DFT results

We ran LDA on Ti2Co2Cu (P4/mbm) and found that its calculated Eg is 0.0 eV.

We ran r2SCAN on Gd2SCl4 (C2/c) and found that its volume is 24 Å^3/atom.